DFT results

With r2SCAN+rVV10, we obtain for a Cl atom (in Cl2MoO2; bonded to Mo; one of 2 alike) of reacted MoO2Cl2 (split into Cl2MoO (on O) and O (on Si)) on OH/Si(111) (1 ML, atop) (coverage 0.87 per nm²) (remark: an idealized termination; other products may be lower) a length of the Cl–Mo bond of 2.32 Å and a height h above the top non-H atom of the adsorbate-free slab of 2.6 Å.